Computed values

| Compound | Symmetry | Method | Remark | E$_{mix}$ (ref. YbCu$_2$ and GdCu$_2$, both Fd-3m) [meV/atom] |
|---|---|---|---|---|
| YbGdCu$_4$ | I-4m2, tetragonal | PBEsol+SOC | doubtful: the reference from which the result counts may be unsound | -7.795 |